[r2SCAN] Nb5Si3 in I4/mcm, Au substituting for Nb (11-fold site), 10% Au: lattice constant a = 6.610 Å, lattice constant c = 11.86 Å, mean distance from the doped site to its 11 nearest neighbours = 2.910 Å, change in volume per atom = 0.526 %